Calculated properties

At the DD-PBE0 on HSE06 geometries level, a complex of O on the C site and Ti on the Si site (O_C–Ti_Si) in 4H-silicon carbide (space group P63mc, No. 186) (4H polytype, charge -1, spin 1/2, on the hexagonal site of C and the quasi-cubic site of Si, about Cs symmetry, nucleus: Si with 3 C at 1.88 to 1.93 Å and 1 Ti at 2.61 Å, 2.61 Å from the atom with the most spin) (remark: the isotropic part lacks core polarization) shows an isotropic part of the ²⁹Si hyperfine tensor of 69.2 MHz and a silicon-29 dipolar hyperfine coupling constant (A∥ − A_iso)/2 of 4.75 MHz.